First-principles data

Formula  Symmetry  System  Method  Remark  Result
cleavage of the Si–Si bond in the Si cluster model Si(OH)F₂-SiH₃ by aqueous F⁻  -  microsolvated by 3 extra waters, 1 mol/L etchant, associative route  ωB97M-V/SMD//B3LYP-D4  this method missed its lab check  in vacuo electronic energy contribution to the free energy of activation at 25 °C 66.1 kJ mol⁻¹; implicit solvation term in ΔG‡ (25 °C) 14.3 kJ mol⁻¹; contribution of the zero-point energy change to the free energy of activation at 25 °C -8.6 kJ mol⁻¹; thermal enthalpy correction to ΔG‡ (excluding ZPE) at 25 °C -0.7 kJ mol⁻¹; activation entropy term −TΔS‡ at 25 °C 0.5 kJ mol⁻¹
gaseous Ni(O)H  -  name: hydridooxonickel  B2GP-PLYP-D3(BJ)//ωB97X-D3(BJ)  not checked against measurements; a ground state's spin is unsure  vertical ionisation energy (VIE) 10.99 eV; adiabatic ionisation potential (AIP) for forming the rearranged cation 6.31 eV; VEA 2.69 eV; adiabatic electron affinity (AEA) 2.87 eV
Al2O3  R-3c  corundum-type structure, in uniaxial strain normal to (0001), lateral lattice held  PBEsol  -  true tensile stress at 1.2% strain 5.49 GPa; true tensile stress at 3% strain 13.3 GPa; true tensile stress at 6% strain 25.5 GPa; true tensile stress at 9% strain 36.4 GPa; true tensile stress at 12% strain 46.1 GPa
free pair of neutral chromium and iridium atoms  -  Φ = V/V_C, with V_C the bare-nucleus Coulomb repulsion, lowest electronic state found  scalar-relativistic r2SCAN  not checked against measurements  screening function at r = 0.3 Å 0.115; screening function at r = 0.35 Å 0.0894; screening function at r = 0.4 Å 0.0694; screening function at r = 0.45 Å 0.0546; screening function at r = 0.5 Å 0.0437; screening function at r = 0.6 Å 0.0286
M-phase (P21/c) HfO₂ (1̄01) film with 8 layers of metal ions and vacuum on both sides  -  O adatoms bound as peroxide, 1 per 35 Å² on each surface  one-shot HSE06 on r2SCAN+rVV10 orbitals and geometries  not checked against measurements  specific surface energy (mean of both faces, relative to the crystal and free O2 at 0 K) 1.53 J m⁻²; E_form from bulk monoclinic P21/c and free molecular O₂ at 0 K 415.0 meV per cation; energy to add oxygen from O₂ to the adsorbate-free film as peroxide, per added atom (negative if downhill) 0.131 eV; shift in bulk-based ionization potential from the bare-slab value (averaged over both surfaces) 1.32 eV
electron-impact ion-pair formation from gas-phase Zn(NCO) giving Zn⁺ + NCO⁻  -  -  r2SCAN-D4//ωB97X-D3(BJ)  not checked against measurements  0 K thermochemical limit for the reaction 8.12 eV
the gas-phase dissociation CoH2Cl → CoH2 + Cl  -  -  B2GP-PLYP-D3(BJ)//ωB97X-D3(BJ)  not checked against measurements; a ground state's spin is unsure; a species has a lower, rearranged form  ΔE_diss(0 K) 2.48 eV
bare Ru(0001)  -  full inhibitor layer of pyridine (bound by pyridine → pyridine*), 1.57 nm² cell, 2.5 molecules per nm²  r2SCAN+rVV10  -  diameter of the largest gap after removing the most weakly bound molecule 6.3 Å; van der Waals surface coverage 0.83; diameter of the largest pinhole in the layer 2.0 Å; mean top-atom height of the adsorbed molecules above the surface 2.7 Å
reaction Mo(CH2CHCH2)Cp(CO)2* → MoCp(CO)2* + CH2CHCH2* on Mo(110) precovered with 1.7 CH2CHCH2 per nm²  -  slab cell with a surface area of 1.75 nm²  RPBE//rev-vdW-DF2  -  E_TS − E(gas-phase reactant) -1.67 eV
dissociation of adsorbed MoO(OH) into MoO₂* and H* on Si-terminated Mo₅Si₃(110)  -  -  rev-vdW-DF2  this method puts whole depositions too far uphill  reaction energy E_rxn, non-interacting separate adsorbates -0.28 eV
e + GeCl₃(NCO) → NCO + GeCl₃+ + 2e (dissociative ionization, gas phase)  -  -  PBE0-D3(BJ)//ωB97X-D3(BJ)  not checked against measurements  0 K thermochemical limit for the reaction 12.33 eV
a-In–Ga–Zn–O with cation ratio In:Ga:Zn = 3:1:2  -  O atom (bonded to 2 In and 1 Ga; 2.64 Å from the defect) at an O vacancy holding two H (charge +2; as one H on metal and a hydroxyl; the missing O was bonded to 2 In and 1 Ga; nearest metals Ga at 1.8 Å, In at 2.2 Å, In at 2.4 Å, Ga at 3.4 Å and Zn at 3.5 Å)  HSE06 on r2SCAN geometries  such values missed their lab check; a learned potential made the glass; the sign means little, as η is near 1  C_Q(¹⁷O) 5.37 MHz
an isolated pair of neutral Ir and Hg atoms  -  lowest electronic state found, relative to the separate atoms  scalar-relativistic CCSD(T)  not checked against measurements; lacks spin-orbit coupling, which matters here; less sure, as one determinant describes the pair poorly  pair interaction energy at an interatomic distance of 1.3 Å 94.77 eV; pair interaction energy at an interatomic distance of 2 Å 4.122 eV
a-In–Ga–Zn–O with cation ratio In:Ga:Zn = 5:1:6  -  O atom (neighbours Ga at 1.88 Å (which has 5 O), Zn at 2.00 Å (4 O), In at 2.12 Å (6 O); 2.57 Å from the defect) at an O vacancy holding two H (charge +1; as two H on metals; the missing O was bonded to 4 Zn; nearest metals Zn at 1.8 Å, Zn at 1.9 Å, Zn at 1.9 Å, Zn at 2.1 Å and Ga at 3.5 Å)  LAK on r2SCAN geometries  a learned potential made the glass; the structure isn't a minimum in HSE06; this form is never the stable one in HSE06  s-channel spin population in the atom's projector augmented-wave sphere 0.002 electrons; p-orbital spin population in the atom's PAW sphere 0.062 electrons
a-In–Ga–Zn–O with cation ratio In:Ga:Zn = 1:1:4  -  Zn atom (bonded to 4 O at 1.90 to 2.01 Å), defect-free, melt-quenched sample 4  HSE06 on r2SCAN geometries  such values missed their lab check; a learned potential made the glass  electric quadrupole interaction constant C_Q(⁶⁷Zn) -21.0 MHz
HMe-amd adsorbed on Ni(111)  -  HMe-amd: N,N'-dimethylacetamidine  rev-vdW-DF2  -  shortest N-Ni distance (adsorbate N, surface Ni) 1.93 Å; shortest C-Ni distance (adsorbate C, surface Ni) 1.94 Å; maximum C–N bond distance in the adsorbate 1.50 Å; r(C–C) within the adsorbate 1.52 Å
gas-phase reaction Al(CH3)3 + Si(NH2)(OSiH3)3 → Al(NHSi(OSiH3)3)(CH3)2 + CH4  -  second reactant: a molecular model of an amino group on oxide; surface modeled: silicon oxynitride  transition-state theory with Eckart tunneling on ωB97M-V//ωB97X-D3(BJ)  not checked against measurements  log10 of the reaction efficiency k/k_coll at 100 °C in the high-pressure limit -8.3; log10 of the reaction efficiency k/k_coll at 200 °C in the high-pressure limit -8.1; log10 of the reaction efficiency k/k_coll at 300 °C in the high-pressure limit -7.9; log10 of the reaction efficiency k/k_coll at 400 °C in the high-pressure limit -7.8
MoF₃⁺ formation from gas-phase MoF₄ (e⁻ + MoF₄ → MoF₃⁺ + F + 2e⁻)  -  -  PBE0-D3(BJ)//ωB97X-D3(BJ)  not checked against measurements  0 K thermochemical limit for the reaction 13.97 eV
an isolated pair of neutral Si and Zr atoms  -  lowest electronic state found, relative to the separate atoms  scalar-relativistic CCSD(T)  not checked against measurements  pair interaction energy at an interatomic distance of 0.25 Å 6370.8 eV; pair interaction energy at an interatomic distance of 0.3 Å 4151.0 eV; pair interaction energy at an interatomic distance of 0.35 Å 2858.7 eV; pair interaction energy at an interatomic distance of 0.4 Å 2060.7 eV; pair interaction energy at an interatomic distance of 0.45 Å 1516.9 eV; pair interaction energy at an interatomic distance of 0.5 Å 1111.5 eV
a-In–Ga–Zn–O with cation ratio In:Ga:Zn = 2:1:1  -  O atom (bonded to 2 In, 1 Ga and 1 Zn; 3.01 Å from the defect) at an O vacancy holding one H (charge -1; as H on metal; the missing O was bonded to 1 Ga and 2 Zn; nearest metals Zn at 1.6 Å, Ga at 1.6 Å, Zn at 2.2 Å, Zn at 2.6 Å and In at 3.3 Å)  r²SCAN  not checked against measurements; a learned potential made the glass; the structure isn't a minimum in HSE06; it may ionize in a larger cell; metals trap two of the electrons, and in HSE06 such forms are almost never as stable as charge +1; without the cell's charged background, about 0.2 eV higher per unit of positive charge; with the core hole its sign may differ  initial-state chemical shift of the O 1s binding energy from its mean in the defect-free film -0.10 eV; defect-induced initial-state shift in the O 1s binding energy of the same atom -0.01 eV
HfO₂ in the tetragonal P42/nmc phase with 9.38% yttrium and 9.38% phosphorus substitution on the cation sublattice  -  relaxed lattice parameters and positions (zero stress), one Hf₂₆Y₃P₃O₆₄ SQS, no configurational averaging  HSE06  not checked against measurements; the tetragonal cell is distorted, and is tetragonal only on average  computed energy gap (counting any defect levels) 6.00 eV
gaseous BiO  -  name: bismuth monoxide  PBE0-D3(BJ)//ωB97X-D3(BJ)  not checked against measurements  vertical ionisation energy (VIE) 8.27 eV; IP_ad 8.27 eV; VEA 1.22 eV; adiabatic electron affinity (AEA) 1.34 eV; vertical detachment energy of the anion 1.36 eV
α-cristobalite SiO₂(101) surface with 4.9 single silanol groups per nm²  -  Cl atom (bonded to Nb; Cl-Nb 2.26 Å) of intact adsorbed NbCl5, 0.61 nm⁻² coverage  PBEsol ΔSCF on r2SCAN+rVV10 geometries  not checked against measurements  ΔE_b(Cl 2p3/2) relative to the Nb-bound Cl site in an isolated NbCl₅ molecule (2.27 Å from its non-H neighbor) -0.86 eV
a-In–Ga–Zn–O with cation ratio In:Ga:Zn = 1:3:2  -  H atom (of a hydroxyl; nearest O at 0.979 and 1.94 Å; its O has Ga at 1.83 Å (which has 4 O), Zn at 2.19 Å (3 O)) at interstitial H (charge -1; as a hydroxyl; nearest metals Ga at 2.3 Å, Zn at 2.5 Å, Ga at 2.8 Å, Zn at 2.8 Å and Ga at 2.9 Å)  r²SCAN  such values missed their lab check, which had only other elements; a learned potential made the glass; metals trap two of the electrons, and in HSE06 such forms are almost never as stable as charge +1  ²H quadrupolar coupling constant (C_Q) 0.250 MHz; EFG tensor asymmetry 0.04